First-principles data

crystal; case; method; remark; ¹⁷O quadrupole coupling constant (C_Q) [MHz]; quadrupolar asymmetry parameter η_Q
a-InGaZnO4; "O atom (bonded to 3 In and 1 Zn; 3.82 Å from the defect) at interstitial H (charge -1; as H on metal; nearest metals Zn at 1.6 Å, Zn at 1.8 Å, Ga at 2.6 Å, Zn at 2.7 Å and In at 3.2 Å)"; DFT (r2SCAN); "such values missed their lab check; a learned potential made the glass; usually not the lowest form at this charge; the sign means little, as η is near 1"; 2.22; 0.90